{"formula": "free-standing (-111) slab of monoclinic (P21/c) ZrO₂ with 3 cation layers", "case": "clean slab", "xc": "HSE06 on r2SCAN+rVV10 geometries", "remark": "not checked against measurements", "specific surface energy (mean of both faces) [J/m²]": 1.04, "E_rel (reference: bulk monoclinic P21/c) [meV per cation]": 482.5, "vacuum-level difference ΔE_vac between the two sides (absolute value) [eV]": 0.00}
{"formula": "polar o-HfO₂ (010) (bulk Pmn2_1, free-standing slab, 2 cation layers)", "case": "hkl relative to a 3.4 Å × 5.1 Å × 3.8 Å cell, unpassivated", "xc": "r2SCAN+rVV10", "remark": "not checked against measurements", "specific surface energy (mean of both faces) [J/m²]": 1.15, "E_rel (reference: bulk monoclinic P21/c) [meV per cation]": 1038.9, "E(parent bulk) − E(monoclinic P21/c bulk) [meV per cation]": 109.9, "vacuum-level difference ΔE_vac between the two sides (absolute value) [eV]": 0.00}
{"formula": "a free-standing (101) film of 4 cation layers cut from anatase (I41/amd) TiO2", "case": "bare", "xc": "one-shot HSE06 on r2SCAN+rVV10 orbitals and geometries", "remark": "not checked against measurements", "specific surface energy (mean of both faces) [J/m²]": 0.57}
{"formula": "(2 0 1)-oriented RhSi surface", "sg": "Pnma", "case": "outer planes as cut: Rh/Rh/Si/Si at depths of 0.0/0.2/0.3/1.2 Å, axes: 5.6 × 3.1 × 6.4 Å", "xc": "optB88-vdW//rev-vdW-DF2", "remark": "not checked against measurements", "specific surface energy (at mid-range chemical potentials) [J/m²]": 2.48}
{"formula": "CoSi2", "case": "(221) surface, fluorite structure, unreconstructed, terrace ending in a whole Si-Co-Si layer, vicinal to (111), second lowest-energy edge termination in PBEsol at midway chemical potentials, whose least coordinated atom is Si with 4 neighbours, with 1 more Si atom per period than the crystal and its terraces would have", "xc": "r2SCAN+rVV10 on rescaled PBEsol geometries", "remark": "not checked against measurements", "specific surface energy (chemical potentials midway between the pure elements' limits) [J/m²]": 2.32}
{"formula": "ZrAl3", "sg": "I4/mmm", "case": "(103) surface, outer planes as cut: Al/Al/Al/Al at depths of 0.0/0.4/0.8/1.2 Å, number 2 by rising energy of 2 such terminations, which differ deeper down, axes: 4.0 × 4.0 × 17.3 Å", "xc": "RPBE//rev-vdW-DF2", "remark": "not checked against measurements", "specific surface energy (at mid-range chemical potentials) [J/m²]": 1.41}
{"formula": "(1 0 2)-oriented MoSi₂ surface", "sg": "I4/mmm", "case": "outer planes as cut: Mo/Si/Si/Mo at depths of 0.0/0.4/0.8/1.2 Å, axes: 3.2 × 3.2 × 7.9 Å", "xc": "r2SCAN+rVV10//rev-vdW-DF2", "remark": "not checked against measurements", "specific surface energy (at mid-range chemical potentials) [J/m²]": 3.35}
{"formula": "free-standing (111) slab of monoclinic (P21/c) Hf₀.₅Zr₀.₅O₂ with 5 cation layers", "case": "alternating Hf and Zr planes, 2 O replaced by NH per 49 Å² cell on each surface", "xc": "one-shot HSE06 on r2SCAN+rVV10 orbitals and geometries", "remark": "not checked against measurements", "specific surface energy (mean of both faces, relative to the crystal and free NH3 and H2O at 0 K) [J/m²]": 1.89, "relative energy ΔE with the bulk m-phase (P21/c) and isolated NH₃ and H₂O at 0 K as reference states [meV per cation]": 578.7, "E_sub per O replaced by NH (referenced to the clean slab, NH₃ consumed, H₂O formed, negative if favored) [eV]": 0.915}